Simulation summary

tetragonal F8GdLi2Tm (I-4, no. 82) / r2SCAN / μ_Gd (excl. Tm 4f moments): 6.87 μB
tetragonal GdO8P2Tm (I-4m2, no. 119) / r2SCAN / μ_Gd (excl. Tm 4f moments): 6.87 μB